DFT results

compound; space group; case; theory; remark; result
Cd2HgS2Se; #44; -; HSE06; -; average volume per atom 26.8 Å³ per atom
anatase O2Ti; #141; strained +4.5% in shear between [100] and [001]; GFN1-xTB (tight binding); -; "strain energy per atom 2.747 meV per atom; shearing stress 2.035 GPa"
InOScY2; #123; -; mBEEF; -; ΔH_f -1.56 eV per atom
AsIn6P4Sb; #8; (010) biaxial strain, ε_∥ = +3%, ε_⊥ = 0; HSE06; -; calculated VBM–CBM gap 0.00 eV
SSe3Zn4; #215; -; B1WC; doubtful: it includes the strain energy of another functional's geometry; enthalpy of mixing ΔH_mix from the F-43m end members ZnS and ZnSe 7.105 meV per atom
HfIn6; #225; -; r²SCAN; -; electron-phonon resistivity at 300 K 29.9 μΩ cm
La3CaMg2; P4/mmm; -; PBEsol; -; electron-phonon resistivity at 300 K 55.7 μΩ cm
CoFe2Pt3; #10; -; HSE06; -; average volume per atom 14.2 Å³ per atom